Calculated properties

Task: estimate the MACE-MPA-0 (machine-learned potential) result for Au substituting for Zn in Zr5ZnSn3 (P63/mcm) (1 in 4).
Answer: substitution energy -0.10 eV

Q: What does HSE06+D3(BJ) give for Br at the Te position in Mo$_{2}$S$_{3}$Te (P$\bar{3}$m1) (sublattice concentration 1/6) (remark: doubtful: it includes the strain energy of another functional's geometry)?
A: The substitution energy is 0.51 eV.

Q: What does PBEsol give for Be at the O position (site 1 of 2) in Ni$_{4}$BaO$_{8}$ (R$\bar{3}$m) (sublattice concentration 1/16) (remark: doubtful: the cell isn't fully relaxed)?
A: The substitution energy is -0.31 eV.

Q: What does vdW-DF3-opt2 give for Zn at the In position in Bi$_{2}$AlIn (I$\bar{4}$2d) (sublattice concentration 1/8) (remark: doubtful: it includes the strain energy of another functional's geometry)?
A: The substitution energy is 0.28 eV.

Q: What does HSE06 give for Au substituting for Pt in Pt2B (P63/mmc) (1 in 16)?
A: The substitution energy is 0.76 eV.

Task: estimate the GAM result for Cl at the Te position (6-fold site) in sulphotsumoite (Bi$_{3}$Te$_{2}$S) (sublattice concentration 1/12) (remark: doubtful: it includes the strain energy of another functional's geometry).
Answer: substitution energy -1.10 eV

Q: What does HSE06 give for Se at the N position (4-fold site) in Hf$_{2}$N$_{2}$O (P2$_{1}$/m) (sublattice concentration 1/16)?
A: The substitution energy is 2.31 eV.

Task: estimate the r2SCAN result for Re substituting for Ru in LiLa2RuO6 (C2/m) (1 in 4) (remark: not the ground state; doubtful).
Answer: substitution energy -1.78 eV

Q: What does HSE06 give for Ti substituting for Mn in V6MnIn (Pm-3) (1 in 4)?
A: The substitution energy is -1.38 eV.

Task: estimate the PBEsol result for Cd substituting for Ag in La2AgP2O (C2/m) (1 in 6).
Answer: substitution energy 0.43 eV

Task: estimate the PBEsol result for V substituting for Nb in Ta3NbMo4 (P4/mmm) (1 in 4).
Answer: substitution energy 0.27 eV

Task: estimate the MACE-MPA-0 (machine-learned potential) result for H at the O position (6-fold site) in Cu$_{2}$SrO$_{3}$ (Pmmn) (sublattice concentration 1/24).
Answer: substitution energy 2.40 eV

Task: estimate the HSE06 result for Pd at the Co position in CoRuSc$_{2}$ (P4/mmm) (sublattice concentration 1/8).
Answer: substitution energy -1.86 eV

Q: What does SevenNet-0 (machine-learned potential) give for Be substituting for Sn in rock-salt SnSe (Fm-3m) (1 in 27)?
A: The substitution energy is -0.07 eV.

Task: estimate the HSE06 result for Au at the Rh position (next to 2 Al and 10 Rh) in AlRh$_{7}$ (Fm$\bar{3}$m) (sublattice concentration 1/28) (remark: doubtful).
Answer: substitution energy 0.79 eV

Task: estimate the r2SCAN+D3(BJ) result for Sb at the Te position (site 4 of 5) in HfSeTe (Cm) (sublattice concentration 1/10).
Answer: substitution energy 1.64 eV

Task: estimate the OFR2 result for Cu substituting for Pt in WRhPtNi (I-4m2) (1 in 8) (remark: doubtful: it includes the strain energy of another functional's geometry).
Answer: substitution energy 1.05 eV

Q: What does r2SCAN give for S at the O position (site 1 of 3) in Ag$_{3}$ScAs$_{2}$O$_{8}$ (C2/m) (sublattice concentration 1/16)?
A: The substitution energy is 2.81 eV.

Task: estimate the rMS-RPBEl result for Ru substituting for Os in OsSi (Pm-3m) (1 in 16).
Answer: substitution energy -0.67 eV

Task: estimate the HSE06 result for Sb at the Sn position in Sn$_{2}$Si$_{3}$C$_{2}$Ge$_{3}$ (C2) (sublattice concentration 1/6) (remark: doubtful: it includes the strain energy of another functional's geometry).
Answer: substitution energy 0.65 eV

Task: estimate the r2SCAN result for S substituting for O (site 2 of 6) in Ca4LaB3O10 (Cm) (1 in 20).
Answer: substitution energy 3.84 eV

Q: What does r2SCAN+D3(BJ)-ATM give for Bi substituting for Te in Li8N2Te (I41md) (1 in 4)?
A: The substitution energy is 2.46 eV.

Q: What does r2SCAN give for Ga at the Zn position in Zn$_{2}$Au$_{2}$Ba$_{3}$P$_{4}$ (P$\bar{3}$m1) (sublattice concentration 1/8)?
A: The substitution energy is 0.48 eV.

Task: estimate the r2SCAN result for Sn substituting for Ta in NiTa2O6 (P42/mnm) (1 in 8).
Answer: substitution energy 6.07 eV

Q: What does r2SCAN+SOC give for Ge at the Ga position (site 3 of 5) in Ga$_{5}$InAs$_{4}$Sb$_{2}$ (Pmm2) (sublattice concentration 1/10) (remark: doubtful: it includes the strain energy of another functional's geometry)?
A: The substitution energy is 1.38 eV.

Q: What does r2SCAN+D3(BJ) give for Hf at the Lu position in BiLuSr$_{2}$O$_{6}$ (P2$_{1}$/c) (sublattice concentration 1/4)?
A: The substitution energy is -0.38 eV.

Q: What does r2SCAN give for Ag at the Zn position in Cu$_{2}$ZnSnS$_{4}$ (CZTS) (I$\bar{4}$) (sublattice concentration 1/4)?
A: The substitution energy is 1.66 eV.

Q: What does r2SCAN give for Sc at the W position in huanzalaite (magnesium tungstate) (sublattice concentration 1/4)?
A: The substitution energy is 3.77 eV.

Q: What does SevenNet-l3i5 (machine-learned potential) give for Ga at the Zn position in ZnHgMg$_{2}$Te$_{4}$ (P$\bar{4}$m2) (sublattice concentration 1/4)?
A: The substitution energy is 0.55 eV.

Q: What does PBEsol give for Fe at the Ir position in NiIrV$_{6}$ (Pm$\bar{3}$) (sublattice concentration 1/4)?
A: The substitution energy is 1.06 eV.

Task: estimate the vdW-DF3-opt2 result for Sc at the Ca position (next to 4 Ca and 12 Pt) in InPt$_{8}$Ca$_{3}$ (Cm) (sublattice concentration 1/9) (remark: doubtful: it includes the strain energy of another functional's geometry).
Answer: substitution energy 0.29 eV

Task: estimate the LDA result for In at the Al position in K$_{2}$H$_{2}$AlOF$_{5}$ (Cmcm) (sublattice concentration 1/4) (remark: doubtful: it includes the strain energy of another functional's geometry).
Answer: substitution energy 5.09 eV